Compound & Symmetry & Method & Result \\
\hline
Pr2(C2O4)3·6H2O & P-1 & r2SCAN+rVV10 & mean Bader basin volume (Pr) 16.2 Å³; mean Bader basin volume (H) 1.8 Å³; mean Bader basin volume (C) 5.1 Å³; mean Bader basin volume (O) 16.5 Å³ \\
Sr$_2$ScAlO$_5$ & Ima2 & r2SCAN & mean Bader basin volume (Sr) 16.7 Å³; mean Bader basin volume (Sc) 8.1 Å³; mean Bader basin volume (Al) 3.6 Å³; mean Bader basin volume (O) 15.7 Å³ \\
MnP-type FeP & Pnma & r2SCAN & mean Bader basin volume (Fe) 9.3 Å³; mean Bader basin volume (P) 13.4 Å³ \\
La$_4$Zr$_3$O$_{12}$ & P1 & r2SCAN & mean Bader basin volume (La) 18.5 Å³; mean Bader basin volume (Zr) 10.6 Å³; mean Bader basin volume (O) 14.5 Å³ \\